Computed values

Compound; Symmetry; Method; Density of states at the Fermi level with spin-orbit coupling [per eV per atom]
hexagonal AsAuSr; P6₃/mmc; r²SCAN; 0.03